Calculated properties

Within DD-RSH-CAM, a Pt_Al center in Al₇InN₈ (Cm, monoclinic) (ordered compound, not a random alloy, Wyckoff site 2a, 4 × N at d_avg = 1.91 Å) is found to have a r_min(Pt–N), charge state q = 0 of 2.11 Å, a magnitude of the Pt displacement from its lattice site for defect charge 0 of 0.04 Å, a r_min(Pt–N), charge state q = -1 of 2.14 Å, a magnitude of the Pt displacement from its lattice site for defect charge -1 of 0.12 Å, a r_min(Pt–N), charge state q = -2 of 2.08 Å and a magnitude of the Pt displacement from its lattice site for defect charge -2 of 0.47 Å.